Ti6IrGa (#200), (221) face | r2SCAN | E_surf 2.1 J/m^2
iron diboride (FeB2) (#62), temperature: 900, doping: 20 | r²SCAN's bands with HSE06's correction to the gap (without spin-orbit coupling) | computed E_CBM − E_VBM of the bands used (negative for an overlap) 1.18 eV
ordered Mg0.25Zn0.75O (#8) | HSE06 | cell volume per atom 12 A^3/atom
K3BAs2 (#15) | diffusion Monte Carlo on cohesion (with LDA's fixed nodes, against r²SCAN) | cohesive energy correction ΔE_coh from diffusion quantum Monte Carlo 0.01 eV atom⁻¹